Calculated properties

According to PBE0-D3(BJ)//ωB97X-D3(BJ), the gas-phase dissociative ionization e⁻ + CrO2(NMe2)2 → CrO(NMe2)2⁺ + O + 2 e⁻ (remark: not checked against measurements; the double hybrid and the other functionals disagree) has an Eth (thermochemical, 0 K) of 11.60 eV.

At the HSE06-D3(BJ)//r²SCAN+rVV10 level, the etch step (*NH)2(*O)SiF + HCl(g) → (*NH)2SiClF + *OH (HCl breaking the Si-O back bond) on amorphous Si2N2O with 1.7 × 10¹⁴ NH2/cm², 3.4 × 10¹⁴ OH/cm² and 3.4 × 10¹⁴ NH/cm² (starting coordination of the Si site: 1 F at 1.59 Å + 1 O at 1.64 Å + 2 N at 1.69, 1.71 Å, scissile bond 1.64 Å, A_cell = 1.18 nm²) (remark: not checked against measurements; one patch of a glass that a learned potential made; one site of one small amorphous model; the surface is metastable, as it has a lower form) shows a net energy change from non-interacting reactants to product at the preferred site among those tested of -0.33 eV.

According to transition-state theory with Eckart tunneling on ωB97M-V//ωB97X-D3(BJ), the gas-phase oxidative addition RhCp(CO) + H2S → RhHCp(SH)(CO) (remark: this method missed its lab check on rates; in ωB97M-V at 300 °C it's limited by collisions, so only an upper bound; overstated, as the saddle lies below the reactants; may be far slower at low pressure) has a log₁₀[k∞(100 °C)/(cm³ molec⁻¹ s⁻¹)] of -9.4, a log₁₀[k∞(200 °C)/(cm³ molec⁻¹ s⁻¹)] of -9.3, a log₁₀[k∞(300 °C)/(cm³ molec⁻¹ s⁻¹)] of -9.3 and a log₁₀[k∞(400 °C)/(cm³ molec⁻¹ s⁻¹)] of -9.3.

According to ωB97M-V/SMD//B3LYP-D4, the first intermediate in the aqueous cleavage of the Si-Si bond of Si(OH)-Si at a corner of a ten-atom cage cut from silicon and capped with H, as on a (111) face (a cluster model of silicon) by HF2⁻ with NH4⁺ (3 further explicit waters, etchant at 1 mol/L, its parts already together, associative path; at this point: adduct) has a Wiberg index of the scissile Si–Si bond to the leaving group of 0.77, an IAO atomic charge at the Si centre of 0.80 e, a net atomic charge of the leaving Si from IAO population analysis of 0.04 e and a Wiberg bond index of the newly formed Si–F bond of 0.34.

According to transition-state theory with Eckart tunneling on r²SCAN-D4//ωB97X-D3(BJ), the gas-phase reaction Mo(cyclo[CH2CHCHCHCHCHCH])(CO)2 + Si(NH2)(OSiH3)3 → MoH(NHSi(OSiH3)3)(cyclo[CH2CHCHCHCHCHCH])(CO)2 (second reactant: a molecular model of an amino group on oxide; surface modeled: silicon oxynitride) (remark: not checked against measurements) has a log₁₀[k∞(100 °C)/(cm³ molec⁻¹ s⁻¹)] of -16.7, a log₁₀[k∞(200 °C)/(cm³ molec⁻¹ s⁻¹)] of -16.9, a log₁₀[k∞(300 °C)/(cm³ molec⁻¹ s⁻¹)] of -17.0 and a log₁₀[k∞(400 °C)/(cm³ molec⁻¹ s⁻¹)] of -17.0.

At the rev-vdW-DF2 level, the elementary step Rh(CH2CHCH2)(CO)2* + H* ⟶ Rh(CO)2* + CH3CHCH2* on H-precovered Rh(111) at 9.9 H per nm² (1.01 nm² surface supercell) (remark: the saddle has no imaginary mode on a rigid slab; the barrier may be too low, as DFT didn't follow the whole path; DFT didn't follow the whole path; the saddle is mainly another motion than the bond's breaking) shows a rhodium-carbon distance in the activated complex (bond being broken) of 3.03 angstrom, a TS C···H distance (bond formation) of 1.10 angstrom, a Q_ads^TS (Bader, net) of -0.14 e and a ΔZPE‡ (forward) of 0.07 eV.

According to RPBE at r²SCAN's lattice, N on C's site next to interstitial N in 4H-SiC (space group P63mc) (4H polytype, charge +1, Cs symmetry, local vibrational mode: the 3rd highest of 5, mostly of atoms other than the defect's N and N) has a harmonic vibrational frequency of 1018 cm⁻¹.

According to RPBE//r²SCAN+rVV10, the removal of one surface atom as GaO(g) on GaAs(110) surface carrying 8.9 adsorbed oxygen atoms per nm², with no adsorbates beforehand (surface unit cell of 1.35 nm²) (remark: not checked against measurements; a rebuilt layer, which a real surface needn't reach; an upper bound) has a removal energy of the most easily removed site found, with surface species providing any ligands of 4.75 eV.

According to HSE06, Na on Ga's site in β-Ga2O3 (space group C2/m) (on the Ga site with 6 O neighbours at a mean 2.00 Å, net spin 0 μB at charge 0 and 1 μB at charge -1) (remark: a lower electronic state was found; from an extrapolated curve; such values missed their lab check) has an energy released on relaxing charge state -1 from the equilibrium geometry of charge state 0 to its own of 4.38 eV.

At the r²SCAN+rVV10 with PBEsol's Born charges and ε∞ level, P-doped rutile TiO2 (4 P on Ti sites and 1 Ti vacancy per 12 formula units) (energetically most favorable arrangement found, no external stress, C2 space group, axes of the rutile parent cell with a ≤ b, single-domain fixed-cell response at 0 K) (remark: this method missed its lab check; the rutile cell is partly reconstructed; undoped rutile TiO2 comes out much too soft) shows a mean static dielectric constant ε0 of 20.9, a static dielectric constant along a of 20.1, a zero-frequency dielectric constant for E ∥ b of 21.4 and a total (ionic + electronic) dielectric constant in the c direction of 21.1.

At the CCSD(T)//ωB97X-D3(BJ) level, the gas-phase dissociation BBr3(thf) → BBr2(thf) + Br (thf: tetrahydrofuran) (remark: not checked against measurements) shows a dissociation energy at 0 K of 4.13 eV.

At the r²SCAN on r²SCAN+rVV10 geometries level, a Cl atom (in AlCl2; bonded to Al; accepting an H bond from O; one of 2 alike) of the adsorbed product of the step O-H* + AlCl3 → O-AlCl2* + HCl on (001)-oriented anatase TiO2 after surface hydroxylation (4.7 × 10¹⁴ terminal OH groups/cm²) (coverage 0.78 × 10¹⁴ cm⁻²) (remark: the real surface's full reconstruction is left out; the product may have lower forms) shows a ground-state Bader charge of Cl of -0.79 e, a Bader atomic charge q(Cl) in the core-hole final state, hole charge counted of 0.04 e, an increase in the adsorbate's Bader electron population with the core hole (an overestimate of the charge transfer) of 0.14 and a full span of initial-state Cl 2p3/2 XPS shifts within the set of like atoms (highest − lowest) of 0.07 eV.

At the RPBE ΔSCF on r²SCAN+rVV10 geometries level, a C atom (in C6H18N3Ti; bonded to 3 H and N; C-N 1.46 Å; one of 5 alike) of the adsorbed product of the step Ti(NMe2)4 → Ti(NMe2)3* + NMe2* on adsorbate-free Ru (0001) facet (coverage 0.99 × 10¹⁴ cm⁻²) (remark: not checked against measurements; the product may have lower forms) shows a core-level C 1s binding-energy shift (relative to C bonded to 3 H and N in gaseous Ti(NMe2)4, a mean over 8 such atoms, after adding the adsorbate-free surface's work function) of -0.52 eV.

According to r²SCAN, an In atom (bonded to 5 O at 2.06 to 2.53 Å) in a-InZnO (In:Zn = 1:2) (quenched structure 7, no defects) (remark: such values missed their lab check, which had only other elements; a learned potential made the glass; the sign means little, as η is near 1) has a ¹¹⁵In NQCC (C_Q) of -201 MHz and an electric field gradient asymmetry parameter of 0.99.

According to r²SCAN + T-matrix and Boltzmann transport, Pb on In's site in zinc-blende InAs (space group F-43m) (charge +1, no free-carrier scattering) (remark: this method missed its lab check on dopants that give free carriers; the defect's scattering is probably a little low; the host's gap nearly or wholly closes in this functional) has a defect concentration nd that lowers κL by 10% at 300 K of 1.7e+19 per cm³ and a defect concentration nd that lowers κL by 50% at 300 K of 3.4e+20 per cm³.

At the TASK level, interstitial hydrogen near the interfaces of SiO2 with the two polar faces of 4H-SiC (model 3) (0.1 Å into the amorphous SiO2 from interface 2, the C face, (000-1), of 4H-SiC against SiO2, bonded to 1 C at charge +1, bonded to 1 Si at charge -1) (remark: one site in one model; shallow levels aren't counted; its depth differs with its charge) shows a stable charge state at the VBM of 4H-SiC of 1 e and a defect charge state with the Fermi level at the conduction band edge of 4H-SiC of -1 e.

According to RPBE on r²SCAN geometries, dissolved Mg in Ti5Si3 (space group P63/mcm) (rich limits set by the pure elements or spontaneous vacancies, ignoring other compounds) (remark: the same calculation in r2SCAN missed its lab check; this route is in doubt) has a Q (V_Ti mechanism, equilibrium, Ti-rich, from the most stable site) of 5.14 eV and an equilibrium activation energy for diffusion by the Ti vacancy mechanism, relative to its most stable site (Si-rich limit) of 3.94 eV.

According to r²SCAN+rVV10, R-type (parallel) bilayer GaSe with the stacking sequence AbbA BccB (under -4% biaxial strain, stacking listed bottom to top, anions in uppercase) (remark: not checked against measurements) has an interlayer distance between facing atomic planes of 3.370 angstrom, a potential step ΔV (upper minus lower vacuum) of -15.4 mV, a rigid-layer shear mode frequency of 11.9 cm⁻¹, a rigid-layer LBM frequency of 23.8 cm⁻¹, a mean on-site electrostatic potential of the top layer with respect to that of the bottom layer of -15.6 mV and an interlayer electron transfer (bottom to top) of 0.48 ×10¹² cm⁻².

At the r²SCAN with half a core hole level, an O atom (neighbours Ga at 1.84 Å (which has 4 O), Ga at 1.88 Å (3 O), Zn at 1.94 Å (4 O); 2.94 Å from the defect) at an O vacancy (charge 0; the missing O was bonded to 3 Ga; nearest metals Ga at 1.4 Å, Ga at 1.9 Å, Ga at 2.7 Å, Zn at 3.2 Å and Ga at 3.5 Å) in a-GaZnO (Ga:Zn = 2:1) (broadening of 1 eV, energy axis shifted so the ZnO peak matches experiment) (remark: not checked against measurements; a learned potential made the glass) shows a X-ray absorption cross-section σ at O K-edge peak 1 of 3 of 0.59 Mb, an O K-edge XANES peak height (absolute cross section, 2nd of 3 peaks) of 1.22 Mb and an O K-edge XANES intensity at the top of peak 3 of 3 (as a cross section) of 1.25 Mb.

According to GGA-PBEsol, the band of the antisymmetric C-H stretch of CH3 bonded to N (the lower in wavenumber of 2 such; one mode per cell) at the reacting site after the step SiMe3(NMe2) → SiMe3* + NMe2* on ZrO2(-111) (monoclinic, clean surface) (1.3 nm² supercell) (remark: not checked against measurements; the product may have lower forms; rough, from few k-points) has an IR intensity per cell summed over both in-plane directions of 91 km/mol.

According to DD-RSH-CAM, C_{Al} in cubic ordered AlSb0.125As0.875 (space group F-43m, No. 216) (ordered alloy, 16e Wyckoff site, mixed As3Sb1 coordination shell, average bond length 2.49 Å) has a shortest C–As bond length, q = +1 of 2.10 angstrom, an off-center distance of the C dopant, charge state +1 of 0.03 angstrom, a shortest C–As bond length, q = 0 of 2.12 angstrom, an off-center distance of the C dopant, charge state 0 of 0.03 angstrom, a shortest C–As bond length, q = -1 of 2.18 angstrom and an off-center distance of the C dopant, charge state -1 of 0.01 angstrom.

At the HSE06 level, Ta_{Al} in wurtzite AlN (charge +1, spin 1/2, about Cs symmetry, nucleus: Al with 4 N at 1.87 to 1.89 Å, 3.22 Å from the atom with the most spin, mean of 2 alike) (remark: the isotropic part lacks core polarization) shows an isotropic component of the aluminum-27 hyperfine interaction of 8.16 MHz and an axial part b of the aluminum-27 hyperfine interaction (A∥ = A_iso + 2b) of 0.94 MHz.

At the rev-vdW-DF2 level, the reaction Mo((CH3)3CN)2Cl2* → Mo((CH3)3CN)Cl2* + (CH3)3CN* on Mo(110) precovered with 2.3 (CH3)3CN per nm² (1.75 nm² surface supercell) (remark: the barrier may be too high, as the path starts above the reactants' lowest state) shows a molybdenum-nitrogen distance in the activated complex (bond being broken) of 2.81 angstrom, an absolute value of the transition-state imaginary frequency, frozen slab of 108 cm⁻¹, a Q_ads^TS (Bader, net) of -2.50 e and a ΔZPE‡ (forward) of -0.04 eV.

According to harmonic transition-state theory on optB88-vdW//rev-vdW-DF2, SiH3SiH2SiH2(ads) → SiH2SiH2(ads) + SiH3(ads) on HfSi(210) (Si termination, cell axes b < c < a) (remark: the same calculation in rev-vdW-DF2 missed its lab check on barriers; an adsorbate has partly split; no saddle was found on the path) has a log₁₀ of the forward rate constant kf (s⁻¹) at 200 °C of 8.5, a log₁₀ of the forward rate constant kf (s⁻¹) at 300 °C of 9.5 and a log₁₀ of the forward rate constant kf (s⁻¹) at 400 °C of 10.1.

According to r²SCAN, an O atom (bonded to 4 Zn; 3.22 Å from the defect) at an O vacancy holding one H (charge -1; as H on metal; the missing O was bonded to 2 Ga and 2 Zn; nearest metals Ga at 1.1 Å, Ga at 1.7 Å, Zn at 2.3 Å, Zn at 2.4 Å and Zn at 3.5 Å) in a-GaZnO (Ga:Zn = 1:1) (remark: such values missed their lab check; a learned potential made the glass; metals trap two of the electrons) has a NQCC C_Q for ¹⁷O of -1.45 MHz and an electric field gradient asymmetry parameter of 0.55.

At the r²SCAN ΔSCF on r²SCAN+rVV10 geometries level, a Si atom (in C6H15O3Si; bonded to 3 O, and to F of the surface) of reacted Si(OEt)4 (split into C6H15FO3Si (with F from the slab, with no bond to the surface) and C2H5O (on Si)) on F-terminated Si(100)-(2×1) (one F per dimer atom) (coverage 0.85 × 10¹⁴ cm⁻²) (remark: not checked against measurements; other products may be lower) shows a core-level Si 2p3/2 binding-energy shift (relative to Si bonded to 4 O in gaseous Si(OEt)4) of 0.62 eV, an initial-state part of the Si 2p3/2 shift (relative to Si bonded to 4 O in gaseous Si(OEt)4) of 1.50 eV and a final-state (screening) part of the Si 2p3/2 shift (relative to Si bonded to 4 O in gaseous Si(OEt)4) of -0.88 eV.

According to HSE06, the Mg_{Hf}–Ti_{Hf} pair in monoclinic HfO2 (most favourable atomic arrangement for each defect charge) (remark: its two charges lie on unlike sites or axes; not checked against measurements) has an ε(0/-2) − E_VBM at ΔV/V = -1.5% (hydrostatic) of 1.414 eV, an ε(0/-2) − E_VBM at ΔV/V = +1.5% (hydrostatic) of 1.361 eV, an ε(0/-2) − E_VBM at -2% biaxial (001) strain of 1.517 eV, an ε(0/-2) − E_VBM at +2% biaxial (001) strain of 1.325 eV, a (0/-2) charge transition level above the VBM at -1% strain under uniaxial stress along [100] of 1.427 eV and a (0/-2) charge transition level above the VBM at +1% strain under uniaxial stress along [100] of 1.339 eV.

According to RPBE, Ag at the coincidence interface of Ru(0001) with bcc Ta(110) (0.76 nm² of interface per solute atom, supercell with 6:5 surface cells, rotation angle 19.5°, in-plane strains in Ta of 0.2% and -1.8%) (remark: not checked against measurements; an idealized interface, with no sites tried inside the Ta) has an E_seg at the most favorable segregation site, relative to a substitutional site in bulk Ru (negative if bound) of -0.59 eV.

At the r²SCAN+rVV10 level, the reaction Hf* + 4 F* + C2H6(g) → Hf vacancy + HfF3(C2H5)(g) + HF(g) at a top Hf atom (originally bonded to 6 F) on amorphous HfOF2 (1.39 nm² cell) (remark: this method missed its lab check on which materials etch; one site of one small amorphous model) shows an overall reaction energy per removed atom of 5.30 eV.

According to r²SCAN+rVV10, a cluster of 6 In atoms on the bare RuO2(110) surface (adsorbed without reacting with the surface) (remark: this method missed its lab check; a larger cell may hold a lower, longer shape; the slab's magnetism may be an artefact) has a flat-lying to heaped or upright conversion energy of 0.51 eV.

According to ωB97M-V//ωB97X-D3(BJ), the vapor-phase conversion of AlHCl2 and BH3 into AlH2Cl and BH2Cl by exchange of ligands (remark: not checked against measurements) has a heat of reaction ΔH at 298 K of 57.9 kJ mol⁻¹, a reaction free energy ΔG at 100 °C and 1 bar of 53.9 kJ mol⁻¹, a reaction free energy ΔG at 200 °C and 1 bar of 52.9 kJ mol⁻¹, a reaction free energy ΔG at 300 °C and 1 bar of 51.9 kJ mol⁻¹ and a reaction free energy ΔG at 400 °C and 1 bar of 50.9 kJ mol⁻¹.

At the r²SCAN level, an In atom (with a share of the trapped electrons; neighbours O at 2.07, 2.16, 2.23 and 2.24 Å; nearest metal In at 2.91 Å; 1.88 Å from the defect) at an O vacancy with one H 2.5 Å away (charge -1; as H on metal; the missing O was bonded to 4 In; the metals nearest to the vacant site are In at 1.6 Å, In at 1.9 Å, In at 2.4 Å, In at 2.6 Å and Zn at 3.6 Å) in a-InZnO (In:Zn = 2:1) (remark: a learned potential made the glass; it may ionize in a larger cell; metals trap two of the electrons, and in HSE06 such forms are almost never as stable as charge +1) shows a s-electron gain inside the atomic sphere vs. the same atom with no defect of 0.09.